DFT results

trigonal TiSe2(0001) deposited on cubic AgCl(110), fit 2 by r²SCAN+rVV10 -> minimum atom–atom distance between film and substrate 2.62 Å, interface dipole potential -0.693 eV
monoclinic NbSe3(001) deposited on cubic Ag2O(100) by r²SCAN+rVV10 -> minimum atom–atom distance between film and substrate 1.90 Å